Calculated properties

At the DFT (r2SCAN) level, AgAuIn₂Te₄ (#121) shows a formation enthalpy of -0.3 eV atom⁻¹. According to DFT (PBEsol), Co₄Ir₃Ni (#99) has a computed bandgap of 0.0 eV. At the DFT (LDA) level, Co₄ReTi (#216) shows a density of states within about 0.2 eV of the Fermi energy of 1.875 states/eV per atom, a DOS spin polarization near EF of -11.66 % and a largest atomic spin magnetic moment of 0.549 μ_B. At the PET-OMat-S (machine-learned potential) level, CoMo₈ (#139) shows a formation enthalpy of 0.1 eV atom⁻¹. At the DFT (r2SCAN) level, Eu3ScPt4 (P4/mmm) shows a vt (polycrystal) of 1.603 km s⁻¹ and a Debye temperature ΘD from the average sound velocity of 192.9 K. At the r²SCANh level, BiCaLaO₆Zr (#146) (in the unit cell of SrLaBiZrO₆) shows a computed bandgap of 4.7 eV. At the DFT (LDA) level, cubic perovskite O₃PbTi (remark: doubtful: it includes the strain energy of another functional's geometry) shows a formation enthalpy of -2.6 eV atom⁻¹. Experiment gives O3PbTi (macedonite, P4mm) a formation enthalpy of -1198.7 kJ/mol, or -2.4847 eV/atom (298.15 K). According to hybrid DFT (HSE06), SnGeSc4Te8 (R3m) has a computed bandgap of 1.2 eV. At the DFT (r2SCAN) level, CaIr2In2 (I4/mmm) (+2% uniaxial strain along [001]) shows an atomic volume of 22 Å³ per atom. According to DFT (PBEsol), Al₇Cu₆Pt (#10) has a bulk modulus B0 of 130 GPa. According to DFT (r2SCAN), Co₂Ni₃Pd₄ (#12) has a computed bandgap of 0.0 eV. At the DFT (r2SCAN) level, Al₁₀MoNb₂Pt₂W (#42) (under 5 GPa pressure) shows a lattice constant a of 7.345 Å, a cell length b of 7.491 Å, a cell parameter along the c axis of 17.25 Å, a calculated density of 7.877 g/cm3, a ⟨dNN⟩ of 2.629 Å and a minimum first-shell distance around W of 2.636 Å. At the DFT (r2SCAN) level, Cd3GeS3Te (Amm2) shows a strong-absorption edge at α = 10 × 10⁴ cm⁻¹ of 2.301 eV, a reflectance (589 nm) of 29.76 %, a real refractive index (589 nm) of 3.376, an extinction coefficient at 589 nm of 0.275, a real refractive index (193 nm) of 1.887 and an extinction coefficient at 193 nm of 1.737. At the vdW-DF2 level, AlCo₂NiPt₂ (#12) (↑↑ spin arrangement) shows an atomic volume of 14 Å³ per atom. According to vdW-DF2, MoNi₃Pt₄ (#139) (under 6 GPa pressure) has a density of states within about 0.2 eV of the Fermi energy of 1.265 states/eV per atom. At the mTASK level, n-butane (C₄H₁₀) (under 2 GPa pressure) (remark: doubtful) shows a harmonic mean of the directional hole effective masses of 2.389 mₑ.